First-principles data

compound  system  theory  remark  H − H(separated reactants) at 298 K [kJ/mol]
product complex of the gas-phase reaction Mo(N(CH3)2)4 + SiH(NH2)3 → MoH(N(CH3)2)3 + Si(NH2)3(N(CH3)2)  singlet; second reactant: a molecular model of a hydride on nitride; surface modeled: silicon nitride  PBE0-D3(BJ)//ωB97X-D3(BJ)  not checked against measurements  -22.5
entrance-channel complex of the gas-phase Hf(CH3O)2(NH2)2 + NH3 → Hf(CH3O)(NH2)3 + CH3OH protolysis  singlet  ωB97M-V//ωB97X-D3(BJ)  not checked against measurements  -60.9
the reactant complex of the gas-phase protolysis RhCl(CO)2 + PH3 → Rh(PH2)(CO)2 + HCl  singlet  ωB97M-V//ωB97X-D3(BJ)  not checked against measurements  -142.7
initial complex of Ti(CH3)Cl3 with AlH(CH3)2 on the gas-phase ligand-exchange pathway to TiHCl3 + Al(CH3)3  singlet  r²SCAN-D4//ωB97X-D3(BJ)  not checked against measurements  -88.2
product complex of the gas-phase ligand exchange Rh(hfac)(CO)2 + SiH2Cl2 → RhCl(CO)2 + SiH2ClOC(CF3)(CHC(CF3)(O))  singlet; hfac: hexafluoroacetylacetonate  PBE0-D3(BJ)//ωB97X-D3(BJ)  not checked against measurements  5.2
reactant complex of the gas-phase oxidative addition IrCp + CH3OH → IrH(CH3O)Cp  triplet  r²SCAN-D4//ωB97X-D3(BJ)  not checked against measurements; strong spin-orbit coupling is left out  -110.5
intermediate of the gas-phase ligand exchange MoCp2Cl2 + SiH3N(CH3)2 → Mo(N(CH3)2)Cp2Cl + SiH3Cl  singlet, whose only reacting bonds are the old Si-N and the new Mo-N  PBE0-D3(BJ)//ωB97X-D3(BJ)  not checked against measurements  76.9
initial complex formed between CoH(PF3)3 and SiH2Cl2 in the gas phase before the oxidative-addition step that yields CoH2(SiHCl2)(PF3)3  singlet  r²SCAN-D4//ωB97X-D3(BJ)  not checked against measurements  -65.4
an intermediate of the gas-phase protolysis Pt(MeCp)(CH3)2I + HI → Pt(MeCp)(CH3)I2 + CH4  singlet, whose only reacting bonds are the old Pt-C and the new H-C  ωB97M-V//ωB97X-D3(BJ)  not checked against measurements  86.1
initial complex of YCl3 with SiH(CH3)3 on the gas-phase ligand-exchange pathway to YHCl2 + SiCl(CH3)3  singlet  ωB97M-V//ωB97X-D3(BJ)  not checked against measurements  -64.2
reactant complex of the gas-phase abstraction Rh(EtCp)(CO)2 + O → Rh(cyclo[C(CH2CH2)CHCHCHCH])(CO)2 + OH  triplet  ωB97M-V//ωB97X-D3(BJ)  not checked against measurements  -63.5
the product complex of the gas-phase abstraction GaF3 + GeH3 → GaF2 + GeH3F  doublet  ωB97M-V//ωB97X-D3(BJ)  not checked against measurements  -84.7